DFT results

Crystal; Space group; System; Method; Remark; ¹¹B quadrupolar coupling constant C_Q [MHz]; Voronoi atomic spin population ρ [electrons]
h-boron nitride; P6₃/mmc, hexagonal; Mg–H defect pair (Mg_B–Hᵢ), at the measured lattice, charge -1, spin 1/2, about Cs symmetry, nucleus: B with 3 N at 1.48 to 1.51 Å, with the most spin; r2SCAN on HSE06 geometries; this charge is never the stable one; 0.91; 0.408